Calculated properties

Compound & Theory & log10 hole carrier concentration (cm-3) & log₁₀(compensating charge density/cm⁻³) & log10 concentration at the solubility limit (at./cm³) & Thermodynamic supersaturation [eV] \\
\hline
3C-SiC grown at T = 1425 °C with anion share 0.8 and doped with B to a concentration of 10^17 cm^-3 & VASP (PBEsol) & 16.90 & 14.01 & 18.16 & -0.396 \\